DFT results

La₂LuAlO₆ (No. 123), on the lattice of La2ScAlO6 | r²SCAN | mean nearest-neighbour (NN) spacing 2.057 Å | Lu-site bond length averaged over the 6 nearest neighbours 2.022 Å
CaF2-type cobalt disilicide, -1% biaxial strain in the (001) plane | GGA-PBEsol | lowest optical-branch frequency at the BZ center (negative for an imaginary mode) 331.2 cm^-1
YIn₄N₅ (No. 87) | r2SCAN+rVV10 | calculated bandgap 0.75 eV
HfTiMoN₃ (No. 156) | r²SCAN (remark: doubtful: it includes the strain energy of another functional's geometry) | ΔEf -1.38 eV/atom
AgCuCd₂ (No. 123) | GGA-PBE | mean atomic volume 17.9 Å³ per atom
Zr₂S₃Te (No. 156) | optB88-vdW | DOS near EF (about ±0.2 eV) 0.510 states/eV per atom
BaNiF4 (Cmc21) | GGA-PBEsol (remark: doubtful) | calculated bandgap 0.74 eV
ZrWN (Cm) | PET-MAD-S 1.6 (machine-learned potential) | G_VRH 108.1 GPa | Hill Young's modulus EH 282.2 GPa | Hill-averaged Poisson ratio 0.305 | longitudinal wave speed cL in a polycrystal 5.751 km s⁻¹ | speed of sound (shear waves, polycrystal) 3.046 km s⁻¹ | Debye temperature derived from elastic moduli 423.3 K
Ga₃PSb₂ (No. 156), +3% uniaxial strain along [11-20], other dimensions held | GGA-PBEsol | DOS near EF (about ±0.2 eV) 0.051 states/eV per atom | energy difference ΔE with respect to the unstrained lattice 6.864 meV per atom | axial stress under uniaxial loading (tensile positive) 2.947 GPa
Hf4S5Te3 (Pm) | PBE+D3(BJ) | calculated bandgap 0.00 eV
rocksalt indium monoselenide, at 1 GPa | WC+SOC | DOS near EF (about ±0.2 eV) 0.507 states/eV per atom
Si4C3Ge (Pmm2) | rev-vdW-DF2 | lattice constant a 2.834 Å | b-axis length 3.037 Å | cell parameter along the c axis 12.84 Å | crystal density 3.321 g/cm3 | mean nearest-neighbour (NN) spacing 1.972 Å
MgZnSiO₄ (No. 24), +1% uniaxial strain along [010] | GGA-PBEsol | energy difference ΔE with respect to the unstrained lattice 0.107 meV per atom | axial stress under uniaxial loading (tensile positive) 0.444 GPa
Pb₄C₃Ge (No. 115), -2% biaxial strain in the (001) plane | r2SCAN+D3(BJ) | DOS near EF (about ±0.2 eV) 0.154 states/eV per atom
Cd₂SnGeO₆ (No. 146), +0.5% biaxial strain in the (0001) plane | HSE06@PBE | calculated lowest direct bandgap 2.027 eV
C40 tantalum digermanide | MS2 | DOS near EF (about ±0.2 eV) 0.383 states/eV per atom
Cd3MgS2Se2 (P3m1) | GGA-PBE | lowest optical-branch frequency at the BZ center (negative for an imaginary mode) 31.88 cm^-1
cubic BiAlO₃, at 2.5 GPa | PET-OMAD-S (machine-learned potential) | mean atomic volume 10.4 Å³ per atom
FeMnNi (No. 107) | PET-OMat-S (machine-learned potential) (remark: not the ground state) | bulk modulus B0 101 GPa
MgIn₂GeO₆ (No. 187) | MACE-MPA-0 (machine-learned potential) | ΔEf -1.84 eV/atom
Ta₃VO₁₀ (No. 6), +1.6% biaxial strain in the (001) plane | GGA-PBEsol | distance from tantalum to the furthest atom in its first coordination sphere 2.211 Å | strain perpendicular to the (001) plane -1.323 %
LaSi₆ (No. 63) | DFT-LDA | DOS near EF (about ±0.4 eV) 0.429 states/eV per atom
Rb₂MnTe₂ (No. 72), at 8 GPa | GGA-PBE | net magnetic moment μ 1.00 μ_B/atom
NbWSe3Te (P3m1), -2% biaxial strain in the (0001) plane | rev-vdW-DF2 | mean atomic volume 21.7 Å³ per atom